r2SCAN predicts that tetragonal Hf$_2$Ni$_2$InSb (space group I$\bar{4}$2d) has a net spin moment of 0.00 μB per atom. HSEsol predicts that tetragonal W$_2$FeOsGe$_2$ (space group P$\bar{4}$m2) has a net spin moment of 0.00 μB per atom.